Simulation summary

Compound  Space group  Theory  Result
Y6GeTe5  C2/m  r²SCAN+rVV10  imaginary part of the interband dielectric function at 3 eV 5.5; imaginary part of the interband dielectric function at 5 eV 8.8
Ta2Fe3Si  P63/mmc  r2SCAN  imaginary part of the interband dielectric function at 3 eV 17; imaginary part of the interband dielectric function at 5 eV 10
LaYAs  I4/mmm  r²SCAN+rVV10  imaginary part of the interband dielectric function at 3 eV 10; imaginary part of the interband dielectric function at 5 eV 11
SrIrPdGaSn  P4/nmm  r2SCAN  imaginary part of the interband dielectric function at 3 eV 7.4; imaginary part of the interband dielectric function at 5 eV 6.8
Sr2AgGa7  P-4m2  r2SCAN  imaginary part of the interband dielectric function at 0.5 eV 52; imaginary part of the interband dielectric function at 0.75 eV 37; imaginary part of the interband dielectric function at 1 eV 20; imaginary part of the interband dielectric function at 1.25 eV 21; imaginary part of the interband dielectric function at 1.5 eV 18; imaginary part of the interband dielectric function at 2 eV 25
Ti2Ge3  Cmce  r2SCAN  imaginary part of the interband dielectric function at 0.5 eV 56; imaginary part of the interband dielectric function at 0.75 eV 54; imaginary part of the interband dielectric function at 1 eV 44; imaginary part of the interband dielectric function at 1.25 eV 40; imaginary part of the interband dielectric function at 1.5 eV 34; imaginary part of the interband dielectric function at 2 eV 24
La4Rh12B3As  Im-3m  r2SCAN  imaginary part of the interband dielectric function at 3 eV 17; imaginary part of the interband dielectric function at 5 eV 13
FeNi7  Fm-3m  r2SCAN  imaginary part of the interband dielectric function at 0.5 eV 58; imaginary part of the interband dielectric function at 0.75 eV 39; imaginary part of the interband dielectric function at 1 eV 26; imaginary part of the interband dielectric function at 1.25 eV 32; imaginary part of the interband dielectric function at 1.5 eV 32; imaginary part of the interband dielectric function at 2 eV 24
Sr4CaMg2  R-3m  r2SCAN  imaginary part of the interband dielectric function at 0.5 eV 76; imaginary part of the interband dielectric function at 0.75 eV 37; imaginary part of the interband dielectric function at 1 eV 22; imaginary part of the interband dielectric function at 1.25 eV 14; imaginary part of the interband dielectric function at 1.5 eV 9.6; imaginary part of the interband dielectric function at 2 eV 5.1
Ag4In5  C2/m  r2SCAN  imaginary part of the interband dielectric function at 3 eV 6.1; imaginary part of the interband dielectric function at 5 eV 2.1
Sc6Sb3As2Se  C2/m  r2SCAN  imaginary part of the interband dielectric function at 3 eV 14; imaginary part of the interband dielectric function at 5 eV 7.7
LaBi2F11  Ibam  r2SCAN  imaginary part of the interband dielectric function at 3 eV 0.66; imaginary part of the interband dielectric function at 5 eV 1.4